Computed values

Task: estimate the r²SCAN result for VNiGa [F-43m].
Answer: calculated band-gap energy 0.60 eV

Task: estimate the r2SCAN+rVV10 result for B2BaO7Sb2 [R32, No. 155].
Answer: largest longitudinal-mode acousto-optic figure of merit 17.63 10⁻¹⁵ s³/kg, Brillouin figure (n⁷p²/ρv)_max 492.9 10⁻⁹ m² s/kg, pressure coefficient of the mean refractive index 10.71 10⁻³ per GPa and highest photoelastic stress coefficient 23.3 per TPa

Q: What does r²SCAN give for HoRuGe (holmium ruthenium germanide) [Pnma, No. 62]?
A: The average volume per atom is 18.3 Å3/atom.

Q: What does r2SCAN+rVV10 give for Cl2NbO [C2, No. 5]?
A: The average volume per atom is 20.1 Å3/atom.

Q: What does HSE06 give for Cu2CdO4 (copper cadmium oxide) [I4_1/amd, No. 141]?
A: The frequency of the highest-intensity Raman-active mode at the HSE06 level is 684 cm^-1, the HSE06-calculated scattering efficiency S of the strongest Raman band above 50 cm⁻¹ is 861.2 10⁻⁹ per cm and steradian, the HSE06 Raman efficiency summed over all non-longitudinal modes above 50 cm⁻¹ is 1488.7 10⁻⁹ per cm and steradian, the fraction of the total integrated Raman intensity in the strongest peak (HSE06) is 58 % and the highest Γ-point phonon frequency without LO–TO splitting (HSE06) is 706 cm^-1.

Task: estimate the r2SCAN, at 300 K with vibrations result for O6SbScSn [Cmmm, No. 65].
Answer: equilibrium volume at 300 K (r2SCAN + phonons) 12.06 Å3/atom

Task: estimate the r2SCAN+rVV10 result for CaGe4Se5 [P1, No. 1].
Answer: formation energy per atom -0.58 eV per atom

Q: What does derived from AMSET without the carriers' screening of phonons (r2SCAN's bands fitted to HSE06's, with spin-orbit coupling), and from the phonons' Boltzmann equation (r2SCAN) give for intermetallic Ba3Al2Bi4 [C2/c, No. 15] (temperature: 300)?
A: The figure of merit zT at 900 K and optimal hole doping, with κ_l scaled from its 300 K value is 0.78.

Task: estimate the r²SCAN result for Ta2WAu3 [P4/mmm].
Answer: bulk modulus B 207 GPa

Q: What does r²SCAN give for the (110) surface of ZrNb13N (zirconium niobium nitride) [P4/mmm, No. 123]?
A: The E_surf is 2.20 J/m^2.

Q: What does the Boltzmann equation for a metal (on r2SCAN's electron-phonon coupling, with PBEsol's spin-orbit correction) give for Sc5As2Te4 [P2/m] (spin-orbit: if heavy)?
A: The phonon-limited electrical resistivity at 300 K (r2SCAN, including any spin-orbit correction) is 37.86 uOhm cm, the ρ_ph(300 K) along the most conductive axis is 25.19 uOhm cm, the resistivity anisotropy ρ_max/ρ_min is 7.91, the r2SCAN electron mean free path at 300 K, including any spin-orbit correction is 11.2 nm, the electron Drude lifetime τ_D at T = 300 K from r2SCAN, with spin–orbit correction if any is 25.9 fs and the ρ(300 K) for 8 nm × 8 nm wire (r2SCAN, SOC-corrected where applicable) is 44.0 uOhm cm.

Task: estimate the Boltzmann equation in r2SCAN result for P4SiSnZn2 [I-4, No. 82] (temperature: 300).
Answer: κ_l,avg at T = 300 K (r²SCAN) 27.3 W/(m K), lowest directional κ_L at 300 K (r2SCAN, phonon BTE) 25.14 W/(m K), max-to-min anisotropy ratio of the phonon thermal conductivity at 300 K from r²SCAN BTE calculations 1.13, mean relative phonon linewidth at 300 K (BTE, r2SCAN) 0.84 % and ratio of coherence conductivity κ_c to total lattice thermal conductivity κ_L at 300 K (BTE with the r2SCAN functional) 0.29 %

Q: What does r²SCAN give for intermetallic Cr2Co2Rh2Ga7 [R-3m, No. 166]?
A: The bulk modulus B is 152 GPa.

Q: What does r2SCAN+rVV10 give for GeSi13Ta3W4 [I4mm, No. 107]?
A: The formation energy per atom is -0.34 eV per atom.

Q: What does r²SCAN give for RbTlO2 (rubidium thallium oxide) [I-42d, No. 122]?
A: The average volume per atom is 20.1 Å3/atom.

Q: What does r²SCAN give for K2Cu3(SeO3)4 [P-1]?
A: The ρ_calc is 3.82 g/cm3, the energy relative to competing phases is 32 meV/atom and the cohesive energy is 3.76 eV per atom.

Q: What does r2SCAN, intrinsic part, bands filled at 300 K give for HfTa2Te2 (hafnium tantalum telluride) [I4mm, No. 107]?
A: The σ_SH (r2SCAN) is 59 ħ/e S/cm and the r²SCAN intrinsic SHC for a spin current polarized along its flow direction is 161 ħ/e S/cm.

Q: What does r²SCAN give for HfVN3 [C2/c]?
A: The total magnetic moment per atom is 0.00 μB/atom.

Task: estimate the r²SCAN result for YHfN2 [Fd-3m].
Answer: optical transmission window width above the lowest-energy plasmon 0.53 eV, hyperbolic window width ΔE 0.00 eV, chroma √(a*² + b*²) 97, L* value 87, CIELAB a* -6 and b* 97

Task: estimate the r²SCAN result for Al3BeCo4Fe4Si4 [P-43m, No. 215].
Answer: G 166 GPa and tensile modulus 405 GPa

Task: estimate the r²SCAN result for Ni3CuSi4 (nickel copper silicide) [Pm, No. 6].
Answer: r2SCAN resistivity of a square wire of width 8 nm at 300 K 20.3 uOhm cm

Task: estimate the r2SCAN+U result for AlTiSbO6 [P42nm].
Answer: bulk modulus B 227 GPa

Q: What does r²SCAN give for Fe3Co4Si [Im-3m]?
A: The formation energy per atom is -0.30 eV per atom.

Task: estimate the HSEsol result for rock-salt SeSn.
Answer: total magnetic moment per atom 0.00 μB/atom

Task: estimate the r²SCAN result for Ta3WO (tantalum tungsten oxide) [P4/mmm, No. 123].
Answer: average volume per atom 14.9 Å3/atom

Q: What does strained cells' stresses (r2SCAN) give for cinnabar HgTe [P3_121, No. 152] (temperature: 600, bands: hse06, carriers: holes, doping: 19)?
A: The longitudinal elastic constant supplied to AMSET is 27 GPa.

Q: What does r2SCAN+rVV10 give for BaS4SiZn [Ama2, No. 40]?
A: The highest piezoelectric coupling k² for thickness-longitudinal vibration is 0.6 %, the maximum longitudinal piezoelectric strain coefficient is 2.6 pC/N, the maximum longitudinal piezoelectric constant e_33 is 0.20 C/m², the maximum effective transverse piezoelectric coefficient e31,f is 0.21 C/m², the maximum longitudinal piezoelectric voltage coefficient is 34.6 mV m/N and the maximum energy harvesting figure of merit e31,f²/ε is 0.6 GPa.

Task: estimate the r²SCAN result for Y3Ni2B6 [Immm].
Answer: ρ_calc 5.76 g/cm3, energy relative to competing phases 75 meV/atom, cohesive energy 5.88 eV per atom and electronic density of states at the Fermi level N(E_F) 0.34 per eV per atom

Q: What does RPBE against the same mixture relaxed again give for TiV3O (titanium vanadium oxide) [P4/nmm, No. 129] (compare: mixture)?
A: The ΔE_RPBE vs. competing-phase mixture is 4 meV/atom.

Q: What does Boltzmann equation in r2SCAN+U give for Cs4Cu6O5 (cesium copper oxide) [P-62c, No. 190] (temperature: 300)?
A: The directionally averaged κ_L at 300 K (BTE, r2SCAN+U) is 0.35 W/(m K), the minimum over directions of the lattice thermal conductivity κ_l at 300 K from Boltzmann transport using r2SCAN with a Hubbard U correction is 0.31 W/(m K), the ratio of maximum to minimum directional lattice thermal conductivity at 300 K from the Boltzmann transport equation with r2SCAN+U is 1.41, the mode-averaged phonon linewidth normalized by frequency at 300 K in r2SCAN with a Hubbard U correction is 6.7 % and the relative coherence contribution to the lattice thermal conductivity at 300 K (r2SCAN+U) is 57 %.

Q: What does PBEsol give for the (102) surface of KCu4Te2S [P4/mmm]?
A: The workfunction is 4.53 eV.

Q: What does r2SCAN+rVV10 give for the double perovskite MgNd2O6Ti (111) surface?
A: The E_surf is 1.56 J/m^2.